Calculated properties

We ran r²SCAN+U on Bi3Fe5O12 (space group Ia-3d) and found that its bulk modulus K is 135 GPa.
We ran r2SCAN meta-GGA on Pd3Sb (space group Pmma) and found that its magnetic moment is 0.00 μB/atom.
When PbZn4HfO8 (space group C2/m, no. 12) is calculated with r2SCAN meta-GGA, the G-modulus is 58 GPa and the Young modulus is 154 GPa.
We ran DFT (PBE) on Dy2AuAl6Si4 (space group R-3m, no. 166) (remark: 4f moments left out) and found that its magnetic moment is 0.00 μB/atom.
When CrCl (space group Fm-3m, no. 225) is calculated with r²SCAN+U, the formation energy per atom is -0.53 eV atom⁻¹.
When KZnAl2As3 (space group P42/mmc) is calculated with r²SCAN+rVV10, the magnetic moment is 0.00 μB/atom.
We ran DFT (PBE) on RbCuS (space group P6_3/mmc, no. 194) and found that its D_calc is 4.17 g/cm3, its energy relative to the most stable decomposition products is 98 meV atom⁻¹ and its cohesion energy is 3.12 eV atom⁻¹.
When Co2Pt8As (space group P4/mmm, no. 123) is calculated with r2SCAN meta-GGA, the D_calc is 17.32 g/cm3, the energy relative to the most stable decomposition products is 57 meV atom⁻¹, the cohesion energy is 5.37 eV atom⁻¹ and the D(EF) is 0.68 per eV per atom.